Calculated properties

## ZrTaB<sub>2</sub> [R-3m], neutral Zr antisite on the Ta site, 28-atom supercell, referenced to the pure elements
PBE results
ΔE<sub>f</sub>: 0.71 eV

## NbWS<sub>2</sub>Se<sub>2</sub> [Cm], nanosheet, N = 2 layers
rev-vdW-DF2 results
near-Fermi-level density of states (DOS, window half-width ≈ 0.2 eV): 0.543 states/eV per atom

## L21 Ni<sub>2</sub>MnSi, neutral Si-site vacancy, 32-site supercell
SCAN results
near-Fermi-level density of states (DOS, window half-width ≈ 0.4 eV): 0.565 states/eV per atom
spin polarization near E<sub>F</sub>: -26.46 %
highest spin moment of any atom: 3.663 Bohr magnetons

## AlN (aluminum nitride) [F-43m], (110) slab, thickness t = 7.7 Å
HSE06 results
E<sub>vac</sub> − E<sub>VBM</sub>: 6.34 eV
observed: AlN (P63mc): ionisation energy 9.5 eV (air-exposed epitaxial film, unchanged after sputter and anneal, synchrotron ARUPS)